Formula & Case & Theory & Remark & Result \\
\hline
Nb_4 on fully CH3-terminated Si(111) (one CH3 on each top Si atom) & most stable structure located, not reacted with the substrate & DFT (PBEsol) & the same calculation in r2SCAN+rVV10 missed its lab check; rests on an intact structure that is metastable against reacting with the surface & per-atom energy with the bulk metal as zero 3.47 eV; fragmentation energy into adsorbed clusters of 2 and 2 atoms 5.15 eV \\
a 4-atom Pd cluster on bare ZrN(100) & lowest form found, unreacted with the surface & RPBE & the same calculation in r2SCAN+rVV10 missed its lab check; the program warned about an electronic state; this method wrongly makes the bulk metal magnetic; a cluster changed between flat and heaped in this method; the flat form isn't level & per-atom energy with the bulk metal as zero 0.32 eV \\
a 6-atom Pd cluster on Pt(111) & lowest form found, unreacted with the surface & r²SCAN+rVV10 & this method missed its lab check; the program warned about an electronic state; this method wrongly makes the bulk metal magnetic & per-atom energy with the bulk metal as zero 0.40 eV \\
a 2-atom Mo cluster on bare GaAs(110) & lowest form found, including any reaction with the surface & rev-vdW-DF2 & the same calculation in r2SCAN+rVV10 missed its lab check; an atom lies within the surface; it reacts with the surface, and a lower structure may well be missing & per-atom energy with the bulk metal as zero 2.04 eV \\